When Mn2NiO8 in P-3, no. 147 (spin spiral with a rotation angle of 120°) is calculated with hybrid DFT (HSE06) (remark: doubtful: the k-mesh, or the interpolation on it, may be too coarse), the energy relative to the parallel start is 7.458 meV per Ni atom.
When AgNiF4 in P21/c, no. 14 (up-up-down-down magnetic structure) is calculated with PBEsol+U (remark: doubtful), the energy relative to the parallel start is 11.15 meV per Ni atom.
When BaNiO2 in P3121 (spins up-up-down) is calculated with PBEsol+U (remark: doubtful), the energy relative to the parallel start is -16.78 meV per Ni atom.
We ran hybrid DFT (HSE06) on CuNiO2 in C2/m, no. 12 (spin spiral with a rotation angle of 120°) (remark: doubtful) and found that its energy relative to the parallel start is 43.06 meV per Ni atom.